{"formula": "As2In3Sb", "sg": "#156", "xc": "GGA-PBEsol", "lattice constant a [Å]": 4.409, "lattice constant c [Å]": 10.81, "density [g/cm³]": 5.619, "mean distance to the nearest neighbour [Å]": 2.665, "shortest distance between two atoms [Å]": 2.631}
{"formula": "Ni2PAs", "sg": "C2/m", "xc": "GGA-PBEsol", "lattice constant a [Å]": 11.48, "lattice constant b [Å]": 3.490, "lattice constant c [Å]": 6.058, "density [g/cm³]": 7.139, "mean distance to the nearest neighbour [Å]": 2.290, "β of the conventional cell [°]": 121.1}
{"formula": "Mo3SSe7W", "sg": "#156", "xc": "PBE+D3(BJ)", "lattice constant a [Å]": 3.262, "lattice constant c [Å]": 25.32}
{"formula": "diamond-cubic Ge", "sg": "#227", "case": "substitutional As, 1.85% As-doped", "xc": "GGA-PBE", "lattice constant a [Å]": 5.784, "mean distance from the doped site to its 4 nearest neighbours [Å]": 2.554, "change in volume per atom [%]": 0.878}